{"compound": "Sb2O2(SO4)", "space_group": "C2/c", "method": "r2SCAN+D4", "calculated band gap [eV]": 4.26}
{"compound": "calcium cyanamide (CaCN2)", "space_group": "R-3m", "method": "r2SCAN+rVV10", "hole mass in the heaviest direction [mₑ]": 1.66, "holes' distance to the next band at their edge [eV]": 0.00, "electrons' least distance to the next band, among the states near their edge [eV]": 2.53, "least vertical distance from the holes' band to the next, near its edge [eV]": 0.00}